GaV4S8 (space group F-43m) | DFT (r2SCAN) | density 3.85 g/cm³ | energy above competing phases -19 meV/atom | cohesive energy 4.61 eV/atom | states at Fermi level 0.21 per eV per atom
pyroxene NaMnGe2O6 | DFT-PBEsol | density 4.57 g/cm³
K4OBr2 (space group I4/mmm) | DFT (r2SCAN) | density 2.52 g/cm³ | energy above competing phases -3 meV/atom | cohesive energy 2.92 eV/atom
Mn4Fe4Co7Si5 (space group P1) | DFT (r2SCAN) | density 7.64 g/cm³ | energy above competing phases 41 meV/atom | cohesive energy 4.78 eV/atom | states at Fermi level 0.36 per eV per atom